Compound & Symmetry & Case & Functional & Result \\
\hline
silver chromium oxide Ag$_2$CrO$_2$ & P$\bar{3}$m1 & - & r2SCAN+U & elastic shear modulus 41.7 GPa; Young's modulus E 114 GPa; Poisson coefficient 0.36; crystallographic density D$_x$ 7.61 g/cm3; incompressibility K 138 GPa; universal anisotropy index (5G_V/G$_R$ + K$_V$/K$_R$ − 6) 5.1 \\
gadolinium vanadium fluoride GdVF$_6$ & Fm$\bar{3}$m & - & r2SCAN+U & volume 18 Å3/atom \\
K2PtNpO6 & I4/mmm & - & r²SCAN & N(E$_F$) with SOC 0.39 per eV per atom \\
intermetallic Ba$_2$Au$_3$Zn$_5$ & Ibam & - & r²SCAN & zz component of the Ba electric-field-gradient tensor in its principal axis system 1.33 ×10²¹ V/m²; quadrupole asymmetry parameter for barium 0.95; abs(C$_Q$) for Ba 7.59 MHz; highest zero-field quadrupole resonance frequency of the Ba nuclei 4.32 MHz \\
Na2AmO2(BO3) & Cmcm & - & r²SCAN & electron m* (∥ b) 6.4 mₑ; electron effective mass m$_e$* along the a direction 17 mₑ \\
Mg$_4$As$_2$O & I4/mmm & - & HSE06 & computed lowest direct bandgap 2.22 eV; bandgap calculated with spin–orbit coupling (SOC) 1.75 eV \\
Lu6IrO12 & R-3 & 193Ir Mössbauer spectrum & r²SCAN & Ir isomer shift relative to Ir metal 0.80 mm/s \\
calcium lanthanum silver silicide CaLaAgSi$_3$ & Fmmm & - & r²SCAN & Im ε$_{inter}$ at ħω = 3 eV 16; Im ε$_{inter}$ at ħω = 5 eV 8.7 \\
strontium zirconium iridium germanide Sr$_2$ZrIr$_4$Ge$_3$ & P$\bar{4}$m2 & 193Ir Mössbauer spectroscopy & r²SCAN & mean isomer shift δ with respect to metallic iridium 0.41 mm/s \\
copper zirconium tin sulfide Cu$_2$ZrSn$_2$S$_5$ & C2/m & - & r2SCAN + spin-orbit coupling & spin-splitting energy ΔE (VB) 0.00 meV; k-linear spin-splitting coefficient of the valence band 0.00 eV Å; magnitude of the conduction-band spin splitting 0.00 meV; spin-splitting coefficient α for conduction electrons 0.00 eV Å \\
B2S2O9 & C2 & - & HSE06 & computed lowest direct bandgap 9.36 eV; bandgap calculated with spin–orbit coupling (SOC) 9.10 eV \\
CaBiMnO5 & P21/c & - & r2SCAN+U & volume 16 Å3/atom \\